Simulation summary

adsorbed O atom on the Ir(100) surface, lowest-energy site at a coverage of 1.7 O/nm² / r²SCAN+rVV10 on rescaled rev-vdW-DF2 geometries (remark: the same calculation in rev-vdW-DF2 missed its lab check on pure metals; the real surface reconstructs, unlike this one) / E_ads(O) vs. H2O(g) − H2(g) (exothermic if < 0): 0.43 eV
single W adatom at a densely packed step edge of V(110) / RPBE (remark: the same calculation in r2SCAN+rVV10 missed its lab check on barriers; the adatom is metastable, as it's lower once it enters or rearranges the surface) / hop barrier on the terrace at the top of the step: 0.319 eV / Ed for hopping along the lower side of the step edge: 0.332 eV / downhill hopping barrier across the step, from the upper edge: 1.850 eV / ES barrier for descent by hopping, E_saddle(step) − E_saddle(terrace): 1.578 eV / Eex for descent of the step (from the upper edge): 0.065 eV / EES (exchange), descent saddle relative to terrace saddle: -0.207 eV
oxygen-vacancy–nitrogen complex near the interface of an amorphous SiO2 film on amorphous InGaZnO4, 5.6 Å into the a-SiO2 from interface 1 / HISS (remark: one site in one model; a lower state of another sort isn't counted; the passivant doesn't stay bonded at the defect; includes a wider rearrangement of the stack; an unsure charge correction; its depth differs with its charge; not checked against measurements) / N binding energy with EF at the valence band edge of a-InGaZnO4 (free-atom reference, positive = bound): 3.18 eV
reaction Ni(NO)* → Ni* + NO* on Ni/Si-terminated NiSi(010) (axes b < a < c) / harmonic transition-state theory on r²SCAN+rVV10//rev-vdW-DF2 (remark: the same calculation in rev-vdW-DF2 missed its lab check on barriers) / decadic logarithm of the forward rate coefficient in s⁻¹ at 200 °C: 6.7 / decadic logarithm of the forward rate coefficient in s⁻¹ at 300 °C: 7.8 / decadic logarithm of the forward rate coefficient in s⁻¹ at 400 °C: 8.6 / log₁₀(k_−1/s⁻¹), reverse step, per site with θ = 1 for each reacting adsorbate, T = 300 °C: 3.2
zinc blende ZnO with Na on 8.33% of the cation sites and Al on 8.33% of the cation sites, stress-free, one quasi-random Zn40Na4Al4O48 cell / r²SCAN+rVV10 / effective CN of Zn: 3.9 / average bond length lav of Zn: 1.964 Å / effective CN of Al: 3.9 / average bond length lav of Al: 1.786 Å / effective CN of Na: 4.0 / average bond length lav of Na: 2.178 Å
amorphous In2O3, O atom (bonded to 3 In; to 4 In without the defect; 3.65 Å from the defect) at an O vacancy (charge 0; the missing O was bonded to 4 In; nearest metals In at 2.0 Å, In at 2.1 Å, In at 2.3 Å, In at 2.8 Å and In at 3.4 Å) / HSE06 on r²SCAN geometries (remark: such values missed their lab check; a learned potential made the glass; the structure isn't a minimum in HSE06; it may ionize in a larger cell) / C_Q(¹⁷O): 5.65 MHz
bare (010) surface of β-Ga2O3, etch step SOCl2(g) → Cl (on 2 Ga) + SOCl (on 1 Ga and 1 O) (SOCl2 breaking its S-Cl bond), simulation box with 1.37 nm² in-plane area / r²SCAN+rVV10 (remark: the surface is metastable, as it has a lower form) / vacuum-referenced highest occupied eigenvalue of the slab prior to the step: -6.44 eV / slab LUMO energy vs. vacuum before the reaction step: -4.57 eV / change in the slab's outward dipole per simulation cell on going from the unreacted surface to the saddle point: -0.11 e Å
hexagonal lanthana, La-site Sb, net spin moment: 1 μB for charge +1, 0 μB for charge 0 / HISS (remark: one charge is never the lowest (negative U); such barriers missed their lab check, and real ones can be far lower) / classical e⁻ capture barrier (CCD curve crossing, q_initial = +1): 0.86 eV / electron capture barrier from Marcus theory (initial charge state +1): 0.91 eV
a-In-Ga-O (cation ratio In:Ga = 1:2), O atom (bonded to 3 Ga; 3.12 Å from the defect) at interstitial H (charge -1; as H on metal; nearest metals Ga at 1.6 Å, Ga at 2.2 Å, Ga at 2.6 Å, In at 2.8 Å and Ga at 3.1 Å) / LAK on r²SCAN geometries (remark: such values missed their lab check; a learned potential made the glass; usually not the lowest form at this charge) / C_Q(¹⁷O): 5.04 MHz
rutile TiO2 (P42/mnm), Al on Ti's site next to Ga on Ti's site, charge -1, spin 1/2, about C1 symmetry, nucleus: O with 2 Ti at 1.89 to 1.99 Å and 1 Al at 1.94 Å, 2.69 Å from the atom with the most spin, mean of 2 alike / HSE06 (remark: this charge is never the stable one; the sign means little, as η is near 1) / eQV_zz/h at the ¹⁷O nucleus: -1.92 MHz / electric field gradient asymmetry parameter: 0.98
titanium silicocarbide (Ti3SiC2) (P6_3/mmc), Ti-site Ir, most stable of the symmetry-inequivalent sites / r2SCAN / q_Bader(Ir): -0.44 e / magnetic moment on the Ir atom: 0 μ_B / relaxation volume: -3.3 Å3 / d_min(Ir-C): 2.18 Å / d_min(Ir-Si): 2.53 Å
elementary step AlH(CH3)2* → Al(CH3)2* + H* on the Al/Ni-terminated NiAl(110) surface precovered by 1.2 iPr-dad nm⁻², 1.64 nm² cell, iPr-dad: 1,4-diisopropyl-1,4-diazabutadiene / rev-vdW-DF2 / transition-state Al–H bond length for the bond being broken: 2.46 Å / abs(ν_imag) at the TS, rigid slab: 329 cm-1 / total net Bader charge of the adsorbed species in the TS geometry: 0.08 e / change in forward activation energy on including zero-point energy: -0.05 eV
elementary step NbCl5* → NbCl4* + Cl* on the Si termination of NbSi2(10-12) at 9.8 nm⁻² H precoverage, slab area 1.53 × 10⁻¹⁴ cm² per cell / optB88-vdW//rev-vdW-DF2 (remark: the same calculation in rev-vdW-DF2 missed its lab check on clean surfaces' barriers; the surface itself rearranges; the layer rearranges into a higher form than its reference, and a lower one may exist) / transition-state energy relative to the adsorbed reactant: 0.23 eV / energy of the activated complex relative to the reactant in the gas phase: -1.23 eV / transition-state energy relative to that on the clean surface, both referenced to the gas phase: 0.95 eV
Al(N(CH3)2)3* + CuCl* → Al(N(CH3)2)3Cl* + Cu* on η2-CuAl(001) (axis convention b < c < a), Al/Cu termination / harmonic transition-state theory on RPBE//rev-vdW-DF2 / log10 of the forward rate coefficient in s⁻¹ per surface site at 200 °C, for unit coverages of the reactants: -1.3 / log10 of the forward rate coefficient in s⁻¹ per surface site at 300 °C, for unit coverages of the reactants: 1.0 / log10 of the forward rate coefficient in s⁻¹ per surface site at 400 °C, for unit coverages of the reactants: 2.6 / log₁₀(k_−1/s⁻¹), reverse step, per site with θ = 1 for each reacting adsorbate, T = 300 °C: 7.4
non-crystalline Si3N4 with surface concentrations [NH2] = 4.3 nm⁻² and [NH] = 4.3 nm⁻², etch step (*N)2SiF2 + HF(g) + H2O(g) → (*N)SiF3 + *NH + H2O(g) (HF breaking the Si-N back bond, with H2O as the proton's relay; once the site has reacted with 1 HF), at the Si atom initially bonded to two F (1.59, 1.60 Å) and two N (1.71, 1.73 Å), 1.71 Å bond cleaved, 1.16 nm² surface cell / rev-vdW-DF2//r²SCAN+rVV10 (remark: not checked against measurements; a better way to the gas may need less; its edge-sharing tetrahedra may be unusually reactive; one patch of a glass that a learned potential made; one site of one small amorphous model; the surface is metastable, as it has a lower form) / desorption energy of the gas-phase product: 0.42 eV
CH2OH adsorbed on Mo(321) precovered with 6.3 Br per nm², 1.11 nm² cell / rev-vdW-DF2 (remark: the layer rearranges into a higher form than its reference, and a lower one may exist) / net adsorbate charge (Bader partitioning of the electron density): -0.38 e / Δφ on adsorption: -0.08 eV / harmonic ν_max of the adsorbate: 3386 cm-1
amorphous mixed oxide of indium, gallium and zinc in the atomic proportions 3:1:1, O atom (bonded to 2 In and 1 Zn; 2.89 Å from the defect) at an O vacancy holding one H (charge +1; as H on metal; the missing O was bonded to 3 In and 1 Zn; nearest metals In at 2.1 Å, In at 2.2 Å, Zn at 2.2 Å, In at 2.4 Å and Ga at 2.9 Å) / HSE06 on r²SCAN geometries (remark: such values missed their lab check; a learned potential made the glass) / C_Q(¹⁷O): 5.91 MHz
reaction Zr(N(CH3)2)3* → Zr(N(CH3)2)2* + N(CH3)2* on Al-terminated D023-ZrAl3(110) / harmonic transition-state theory on RPBE//rev-vdW-DF2 / decadic logarithm of the forward rate coefficient in s⁻¹ at 200 °C: 2.6 / decadic logarithm of the forward rate coefficient in s⁻¹ at 300 °C: 4.3 / decadic logarithm of the forward rate coefficient in s⁻¹ at 400 °C: 5.6 / log₁₀(k_−1/s⁻¹), reverse step, per site with θ = 1 for each reacting adsorbate, T = 300 °C: -0.6
an O vacancy holding one H in amorphous In-W-Zn oxide (In:W:Zn = 3:1:2), charge +1, with H bonded to In at 1.80 Å, In at 2.35 Å, and 2.79 Å from the nearest O / r2SCAN (remark: a learned potential made the glass; this method's wavenumbers just missed their lab check) / highest H vibrational frequency in the harmonic approximation: 1475 cm-1 / Bader atomic charge of H: -0.41 e
3C-silicon carbide, C-site B, net spin moment: 2 μB for charge +1, 1 μB for charge 0 / DD-r²SCAN / E(0/+) - E_VBM: 0.30 eV / E_CBM - E(0/+): 2.30 eV
interstitial Pt in amorphous Ru50Ti50, initially placed in the largest voids and relaxed, averaged over sites / r2SCAN (remark: not checked against measurements; a learned potential made the glass) / insertion energy at the transition state of the easiest hop, with respect to bulk Pt: 0.21 eV
interstitial O near the Ge(001)/GeO2 interface, 7.6 Å into the Ge from interface 1, bonded to 2 Ge at charge 0 / HISS (remark: one site in one model; shallow levels aren't counted) / stable charge q for EV ≤ EF ≤ EC of Ge: 0.00 e
a-In-Ga-O (cation ratio In:Ga = 1:1), In atom (bonded to 6 O at 2.07 to 2.38 Å), pristine structure from quench run 7 / HSE06 on r²SCAN geometries (remark: such values missed their lab check, which had only other elements; a learned potential made the glass) / ¹¹⁵In nuclear quadrupole coupling constant (C_Q): -166 MHz
gaseous Ga(dmae), name: (2-dimethylaminoethoxo)gallium / binary-encounter-Bethe (BEB) theory on G0W0 levels//ωB97X-D3(BJ) (remark: not checked against measurements) / electron energy at the ionization cross section maximum: 77 eV
α-Ga2O3 (R-3c) with H on 1.04% of the O sites (6.5×10²⁰ cm⁻³), periodic array of neutral dopants, at the undoped r2SCAN lattice / r2SCAN (remark: the same calculation in HSE06 missed its lab check) / SOC-induced change in the optical effective mass (undoped host, rigid-band approximation, same electron concentration): 0.0 %
corundum (aluminum oxide), Al-site Pd, charge -2, spin 1/2, about C1 symmetry, nucleus: O with 3 Al at 1.77 to 1.86 Å and 1 Pd at 2.10 Å, 2.1 Å from the atom with the most spin / DD-PBE0 on HSE06 geometries / ¹⁷O isotropic hyperfine coupling constant: -17.5 MHz / ¹⁷O anisotropic HFCC A_aniso (A∥ = A_iso + 2A_aniso): -5.54 MHz / ∫(ρ↑ − ρ↓) dV over the atom's Voronoi cell: 0.028 electrons
hydroxylated m-HfO2(001) slab carrying 7.6 bridging OH groups per square nanometre, reaction O-H* + O-Sn(NMe2)3* → (O)2Sn(NMe2)2* + HNMe2 (later ligand exchange; following O-H* + Sn(NMe2)4 → O-Sn(NMe2)3* + HNMe2; the grafted Sn is bonded to two O and one OH of the surface), simulation box cross-sectional area: 1.06 nm2 / r²SCAN+rVV10 / highest occupied level of the slab relative to the vacuum level after the reaction and removal of any gaseous product: -5.11 eV / slab ε_LUMO referenced to the vacuum level (after the step, any evolved gas removed): -1.74 eV / outward dipole moment change Δμ per cell after the reaction step, relative to the surface before it, excluding any gas-phase product: 0.23 e Å
bare Ta(110) surface, Cl atom (in ClW; bonded to W) of reacted WCl5 (split into ClW (on Ta) and 4 × Cl (on Ta)), surface coverage 0.81 nm⁻² / PBEsol ΔSCF on r²SCAN+rVV10 geometries (remark: its lab check passed, but had no case like this; other products may be lower) / BE(Cl 2p3/2) relative to the Fermi edge with single-line experimental calibration: 198.29 eV
gaseous CoH3(PF3)3 / ωB97X-D3(BJ) / electric dipole magnitude: 0.30 D
hydroxylated m-ZrO2(001) slab carrying 7.5 bridging OH groups per square nanometre, reaction O-H* + WF6 → O-WF5* + HF (first ligand exchange), simulation box cross-sectional area: 1.07 nm2 / r²SCAN+rVV10 (remark: charges from the smooth valence density) / QTAIM charge on the reacting H atom at the transition state: 0.69 e / QTAIM charge on the reacting W atom at the transition state: 3.32 e / QTAIM charge on the reacting F atom at the transition state: -0.70 e
amorphous InGaZnO4 surface with 6.9 OH groups per nm², band of the rock of CH3 bonded to Al (the lower in wavenumber of 2 such; 2 modes per cell) at the reacting site after the step O-H* + AlMe3 → O-AlMe2* + CH4, computational cell 1.2 nm² in area / rev-vdW-DF2 (remark: such values missed their lab check in r2SCAN+rVV10; one small patch, and a learned potential made the glass; the product may have lower forms) / intensity-weighted band center in the harmonic approximation: 585 cm-1
α-cristobalite SiO2(101) with 4.9 single silanols per nm², band of the rock of CH3 bonded to C (mixed with the twist of CH2 bonded to C and Zn; the higher in wavenumber of 2 such; one mode per cell) at the reacting site after the step O-SiMe3* + ZnEt2 → O-ZnEt* + SiMe3Et (earlier: SiMe3(NMe2) binds at O-H and loses NMe2 as HNMe2), 1.6 nm² cell / PBEsol (remark: such values missed their lab check in r2SCAN+rVV10; the product may have lower forms) / vibrational frequency in the harmonic approximation: 1195 cm-1